Simulation summary

Pd5AgSe (P4/mmm), Pt substituting for Pd (12-fold site), 1 in 20; r²SCAN; substitutional energy: 0.12 eV
trigonal SnGeSiO6 (#149); HSE; theoretical band gap: 4.29 eV
Mg5In2Sn2, thin film exposing the (001) face, roughly 12 angstroms thick, using the ordered phase's crystallographic axes, outermost indium atoms replaced by cadmium; HSE; workfunction: 3.69 eV
tetragonal Ca4LaSe5 (#139), (100) surface, slab thickness = 8.3 Å; HSE (remark: doubtful: it includes the strain energy of another functional's geometry); γ_surf: 0.84 J/m^2